First-principles data

When antimony oxysulfide (Sb2OS2) (Cmc21, orthorhombic) is calculated with GGA-PBEsol, the median energy of optical transitions is 3.059 eV.
We ran MS-PBEl on Nb2Se (P4/nmm) and found that its density of electronic states g(E) within roughly 0.4 eV on either side of the Fermi level is 0.595 states/eV per atom.
When Pt2Al3 (P-3m1, trigonal) is calculated with BLYP, the density of electronic states g(E) within roughly 0.4 eV on either side of the Fermi level is 0.189 states/eV per atom.
When the (110) surface of Au8Ag (I4/mmm) (6.1 Å film) is calculated with HSE (remark: doubtful: it includes the strain energy of another functional's geometry), the surface energy σ is 0.95 J m⁻².